Formula; Space group; Case; Functional; Remark; Result
ordered MoS1.25Se0.75; P3m1, trigonal; W substitutional on Mo (site 1 of 4), 1 of 12 replaced; GFN1-xTB (tight binding); doubtful: it relaxed to a cell whose proportions differ from the given one's by over 8%; "calculated largest E_g near the Fermi energy 0.382 eV; calculated HOMO-LUMO energy gap ΔE_HL 0.382 eV"
TaVO5; P2_1/m, monoclinic; (010) face, d_slab = 5.6 Å; r2SCANh; -; ionization potential (IP) 7.78 eV
HfZrBr4Cl4; P2, monoclinic; -; PBE+D3(BJ); doubtful; harmonic mean of the directional hole effective masses 1.594 m₀
NbVC; P3m1; neutral C vacancy, 27-atom cell; GGA-PBEsol; -; mean density of states in a window of roughly ±0.4 eV centred on E_F 0.721 states/eV per atom
ordered PtGe0.5Si0.5; Pmc2_1, orthorhombic; Cu substitutional on Pt (next to 4 Ge, 4 Pt and 2 Si), 1 of 16 replaced; r2SCAN meta-GGA; -; mean density of states in a window of roughly ±0.4 eV centred on E_F 0.252 states/eV per atom
GaBAs2; R3m, rhombohedral; -; GGA-PBE; -; "lattice parameter along the a axis 3.736 Å; lattice parameter c 18.66 Å; density 5.087 g/cm³; average nearest-neighbour interatomic distance 2.199 Å; minimum interatomic distance 2.079 Å"
ordered InP0.4As0.6; R3m, rhombohedral; (11-20) face, d_slab = 8.6 Å; r2SCAN meta-GGA; -; CBM depth below vacuum 4.03 eV
HfSnS4; P3m1; neutral S vacancy (site 1 of 4), 24-atom cell, from the pure elements; r2SCAN+D3(BJ); -; energy of formation 2.13 eV